formula & symmetry & case & theory & remark & result \\
\hline
wurtzite aluminum nitride & P6$_{3}$mc, No. 186 & Zr at the Al position complexed with Y at the Al position (Zr$_{\mathrm{Al}}$–Y$_{\mathrm{Al}}$), charge -1, spin 1, about Cs symmetry, nucleus: Zr with 5 N at 2.10 to 2.79 Å, part of the defect and with the most spin & HSE06 hybrid DFT & hardly checked against measurements for such a metal; sensitive to the k-mesh; much of the isotropic part may be the PAW potential's error; the isotropic part is numerically unsure by about 3 MHz; the orbital term is left out, and may be large; the isotropic part lacks core polarization & principal ⁹¹Zr hyperfine value (smallest in size) -7.67 MHz; principal ⁹¹Zr hyperfine value (middle in size) 13.7 MHz; principal ⁹¹Zr hyperfine value (largest in size) 13.8 MHz \\
amorphous indium zinc oxide with an atomic In:Zn ratio of 1:2 & - & O atom (bonded to 2 In and 2 Zn; 3.15 Å from the defect) at an O vacancy holding one H (charge +1; as H on metal; the missing O was bonded to 4 Zn; nearest metals Zn at 1.9 Å, Zn at 1.9 Å, Zn at 2.0 Å, Zn at 2.5 Å and Zn at 3.5 Å) & r2SCAN meta-GGA & such values missed their lab check; a learned potential made the glass & quadrupole coupling C_Q of ¹⁷O -2.34 MHz; field-gradient asymmetry η 0.69 \\
the reaction C2H2* → CHC* + H* on Mo/Si-terminated tetragonal MoSi2(110) & - & - & harmonic transition-state theory on optB88-vdW//rev-vdW-DF2 & the same calculation in rev-vdW-DF2 missed its lab check on barriers & log10 of the forward rate constant in s⁻¹ (200 °C) -4.9; log10 of the forward rate constant in s⁻¹ (300 °C) -1.6; log10 of the forward rate constant in s⁻¹ (400 °C) 0.7; log10 of the backward rate constant in s⁻¹ (300 °C, per site at unit coverages) 5.7; log10 of the reaction probability per collision from the gas (300 °C) 0.0 \\
aminated monoclinic HfO2(001), with 3.8 bridging NH2 and 3.8 bridging OH per nm², then modified (NH2 replaced by Cl: 0.9 per nm²) & - & recoil ejection of HfCl from the surface, kick along the outward normal to the group HfCl as a whole, which has 5 Hf-O bonds to the surface and whose Hf lies 2.54 Å below the highest atom, 1.06 nm² cell at 0 K, one trajectory after a recoil of 17.14 eV, the departing fragment being the kicked atoms with any ligands that hung on them, less any that have broken away & r2SCAN molecular dynamics & may be off, as the trajectory didn't conserve energy well & force pulling the departing fragment back (at 281.8 fs) 0.24 eV/Å; force pulling the departing fragment back (at 314.8 fs) 0.09 eV/Å; force pulling the departing fragment back (at 347.8 fs) 1.70 eV/Å \\
SiO2 on Si(001) & - & Si atom (bonded to 1 O at 1.68 Å and 3 Si at 2.34 to 2.35 Å; 2.0 Å from the defect's centre; 0.7 Å into the Si from the interface) at a regular Si-Si bond with added H (charge +1; 0.1 Å into the Si from the interface) in a stack & PBEsol ΔSCF on HSE06 geometries & atoms' shifts narrowly missed their lab check; one small model of the interface; the passivant doesn't stay bonded at the defect; the named bond stays whole, and another breaks; the frozen core made Si's shifts 12% too large in test molecules & core-level Si 2p binding-energy shift (relative to the mean line inside the Si without the defect) 1.27 eV; initial-state part of the Si 2p shift (relative to the mean line inside the Si without the defect) 0.89 eV; final-state (screening) part of the Si 2p shift (relative to the mean line inside the Si without the defect) 0.38 eV \\
α-quartz silica & P3$_{2}$21, No. 154 & Hf at the Si position complexed with F at the O position (Hf$_{\mathrm{Si}}$–F$_{\mathrm{O}}$), μ$_{tot}$(q = +1) = 0 μB, μ$_{tot}$(q = 0) = 1 μB, q = 0 in a metastable atomic configuration & HSE06 hybrid DFT & it has rearranged away from the named sites; one charge is never the lowest (negative U); from an extrapolated curve; such values missed their lab check & relaxation energy (charge 0, from the geometry of charge +1) 1.76 eV \\
the reaction MoOI4* → MoI4* + O* on Si-terminated Mo5Si3(110) & - & - & optB88-vdW//rev-vdW-DF2 & this method puts whole depositions too far uphill & reaction energy (each species adsorbed separately) -0.40 eV \\
ZrN & Fm-3m & randomly placed Cu atoms on Zr sites, 2.9 per 100 lattice sites, or 6% of the Zr sites & DFT (PBEsol) & - & shortest distance from Cu to the nearest Cu 2.52 Å; shortest distance from Cu to the nearest Zr 2.77 Å; shortest distance from Cu to the nearest N 1.85 Å; shortest distance from Zr to the nearest Zr 3.10 Å; shortest distance from Zr to the nearest N 2.17 Å; shortest distance from N to the nearest N 3.00 Å \\